Computed values

transition-state theory on r²SCAN+rVV10 (no better than guessing on published processes) run on clean (0001) surface of ruthenium in comparison with amorphous SiO₂ bearing 4.1 OH per square nanometer, initial uptake of tricarbonyl(trimethylenemethane)ruthenium after the inhibitor thiophene (100 Pa; a layer with a one-molecule gap in each cell wherever it stays), precursor pressure at the surface 10 Pa (remark: this method missed its lab check on sticking probabilities; first steps on ideal surfaces, not a film's selectivity; one patch of a glass that a learned potential made; the limits are for a further step that takes 1 s or no time; the reference surface relaxed to a lower form; the slab has a lower form; this approach missed its lab check on selectivity; uptake on Ru(0001) is rough) finished: lower bound on log10(r_uptake on Ru(0001) / r_uptake on SiO₂) at 250 °C = 7.2, lower bound on log10(r_uptake on Ru(0001) / r_uptake on SiO₂) at 350 °C = 6.6, upper limit of log10(R_Ru(0001)/R_SiO₂) for uptake at 250 °C = 8.7, upper limit of log10(R_Ru(0001)/R_SiO₂) for uptake at 350 °C = 9.9